Computed values

an orthorhombic KO5RuSr2(100) slab (Immm) (7.7-Å-thick slab) was studied in HSE06 (remark: not the ground state; doubtful: it includes the strain energy of another functional's geometry), where its specific surface energy equals 0.71 J/m².

Within BEEF-vdW, the neutral selenium vacancy (next to 1 Cu, 1 Hf and 2 In) in orthorhombic CuHfInSe4 (Imma) (vs. pure elements, 28 atoms/cell) is found to have a defect formation energy of 2.17 eV.

Within r2SCAN+SOC, the (010) surface of BaCu2Ga5 (Immm) (14.2 Å film) is found to have a N(E) within ~0.2 eV of E_F of 0.287 states/eV per atom.

Within HSE06, a neutral rhodium-on-magnesium antisite (next to 1 Ir, 4 Mg, 3 Rh and 3 Sn) in hexagonal IrMg4RhSn2 (P-6m2) (cell size N_atoms = 32) is found to have a N(E) within ~0.4 eV of E_F of 0.349 states/eV per atom.

A (11-20) slab of In2O6SnSr (~11 Å thick, indexed on the ordered crystal's axes, outermost O replaced by Se) was studied in PBEsol, where its conduction band minimum below the vacuum level equals 4.68 eV.

Within OFR2, tetragonal BaO2Y2 (I4/mmm) is found to have a N(E) within ~0.2 eV of E_F of 0.583 states/eV per atom.

a tetragonal ordered Ta0.5Nb0.5C(001) slab (I41/amd) (8.9-Å-thick slab) was studied in HSE06, where its work function equals 3.52 eV.

The neutral sulfur vacancy (site 1 of 6) in rhombohedral Cd6HgS6Se (R3m) (cell size N_atoms = 42) was studied in HSE06, where its computed widest band gap in the vicinity of the Fermi level equals 1.524 eV and its computed E_LUMO − E_HOMO equals 1.524 eV.